Simulation summary

graphite(0001), one impact of a neutral 5 eV Ar atom, incident at 45° from the normal, on a line that passes 2.00 Å from C at the top and 1.01 Å from C at the top, slab at 0 K by r²SCAN molecular dynamics (remark: not checked against measurements; one trajectory, not a mean) => Ar reflection angle (from the surface normal) 58 °, total scattering angle of reflected Ar with respect to the incident beam direction 77 °